Computed values

formula; space group; system; theory; high-frequency dielectric constant with the band gap corrected to the HSE06 value; static dielectric constant ε0 with a scissor correction to the HSE06 gap
RbAuTe2; P4/mbm, No. 127; -; PBEsol, with the gap widened to HSE06's; 8.5; 11.0
Mg6SbPN2; P4/mmm; carriers: electrons; PBEsol, with the gap widened to HSE06's; 9.6; 33.6